With r2SCAN, we obtain for a Si DB backed by three Si atoms near the Si(001)/HfSiO4 interface (0.6 Å into the Si from interface 1, the upper (001) face of Si against HfSiO4, total charge 0, reaction: Si• + H2O → Si-OH + H) (remark: one path at one site in one model; the released atom ends up bonded, not free; an end point may not be fully relaxed; more than one step, with one saddle converged; the path dips below its start; the path dips below its end; the reactants have a lower arrangement; the products have a lower arrangement; only H's modes are counted; not checked against measurements) a zero-point energy correction to the forward activation energy, with hydrogen of -0.229 eV, a zero-point vibrational energy (ZPVE) correction to the forward barrier height, deuterium case of -0.162 eV, a zero-point vibrational energy correction to the reverse activation barrier, ordinary hydrogen (¹H) of -0.060 eV, a change in reverse barrier height due to zero-point energy, D case of -0.042 eV, a ΔZPE of reaction for H of -0.170 eV and a ZPE correction to ΔE_rxn with D in place of H of -0.120 eV.

With transition-state theory on r²SCAN+rVV10, we obtain for the reaction [C6H5N]H* + Mo(NtBu)2(NMe2)2 → [C6H5N]Mo(NtBu)2(NMe2)* + HNMe2 (Mo(NtBu)2(NMe2)2 = bis(tert-butylimido)bis(dimethylamido)molybdenum) at a full inhibitor layer of aniline (bound by aniline → C6H6N* + ½ H2; 2.0 per nm²) on bare tungsten(110) (surface cell area 1.48 nm², p = 10 Pa) (remark: not checked against measurements; from a constrained structure, not a true saddle; with estimated vibrations) a log10 of the site-normalized net reaction rate in s⁻¹ at 150 °C, with competing channels neglected of 2.9, a log10 of the site-normalized net reaction rate in s⁻¹ at 250 °C, with competing channels neglected of 1.1 and a log10 of the site-normalized net reaction rate in s⁻¹ at 350 °C, with competing channels neglected of -0.1.

Calculations on the gas-phase ion-pair formation e⁻ + Cu(acac)(C2H4) → Cu(C2H4)⁺ + acac⁻ + e⁻ (acac: acetylacetonato) with r²SCAN-D4//ωB97X-D3(BJ) (remark: not checked against measurements) yield a thermochemical threshold at 0 K of 8.41 eV.

With PBEsol ΔSCF on r²SCAN+rVV10 geometries, we obtain for a C atom (bonded to 3 H and C; C-C 1.51 Å) of intact adsorbed acetylacetone (enol) on clean (111) surface of rhodium (at a coverage of 1.01/nm²) (remark: not checked against measurements) a core-level C 1s binding-energy shift (relative to C bonded to 3 H and C in gaseous Hacac, 1.50 Å from its heavy neighbour, after adding the adsorbate-free surface's work function) of -1.38 eV.